GaAs, arsenic vacancy neighboring a hydrogen interstitial defect, total spin moment of 0 μB in the +2 charge state and 1 μB in the +1 charge state, with a metastable structure in the +1 charge state / HISS (remark: one charge is never the lowest (negative U); such values missed their lab check) / full width at half maximum of the emission band at 0 K for electron capture at charge +2 0.09 eV / FWHM at 0 K of the luminescence from hole capture by a centre of charge +1 0.20 eV